Computed values

Pd2CdIn5 in Amm2, at a pressure of 1 GPa
functional: PBEsol
volume: 20.5 Å³/atom

MgCd4S3Te2 in R3m, under uniaxial strain of +3% in the [0001] direction, other dimensions fixed
functional: HSE06
calculated smallest direct gap: 0.850 eV
energy relative to the unstrained cell: 6.014 meV/atom
uniaxial stress, positive in tension: 2.424 GPa

RbSbV2O6 in I-42m, at a pressure of 9 GPa
functional: LAK
density of states within about 0.2 eV of the Fermi level: 0.326 states/eV per atom
spin polarisation near the Fermi level: 100 %
largest spin moment on one atom: 1.088 μB

Heusler Co2FeSi, under uniaxial strain of +3% in the [111] direction
functional: PBEsol
volume: 10.8 Å³/atom